DFT results

Ir(hfac)(CO)2 adsorbed on Ir(211) precovered with 5.5 O per nm², 1.82 nm² cell, hfac: hexafluoroacetylacetonate
functional: rev-vdW-DF2
remark: this method missed its lab check on clean surfaces; the layer rearranges into a higher form than its reference, and a lower one may exist; an adsorbed state may be short-lived; the search may have missed a lower arrangement of the layer
change in adsorption energy from the clean surface (positive if weaker): 2.49 eV

CHOH(ads) on Mo(321) precovered with cyclopentadienyl (Cp) groups at 2.4 per nm², 1.67 nm² cell
functional: rev-vdW-DF2
remark: this method missed its lab check on clean surfaces; the layer has a lower arrangement that the search missed; the clean surface's cell may differ in width
change in adsorption energy from the clean surface (positive if weaker): 0.02 eV

atomic I adsorbed on Ni/Si-terminated NiSi(111) precovered with 1.9 (EtCp) per nm², 1.54 nm² cell
functional: RPBE//rev-vdW-DF2
remark: the same calculation in rev-vdW-DF2 missed its lab check on clean surfaces; the clean surface's cell may differ in width
change in adsorption energy from the clean surface (positive if weaker): -0.09 eV

SiCl adsorbed on Si-terminated Mo3Si(110) precovered with 8.9 C per nm², 1.35 nm² cell
functional: rev-vdW-DF2
remark: this method missed its lab check on clean surfaces; the surface itself rearranges; the layer rearranges into a higher form than its reference, and a lower one may exist; may include a further rebuilding of the surface; the clean surface was searched harder than the layer
change in adsorption energy from the clean surface (positive if weaker): 0.57 eV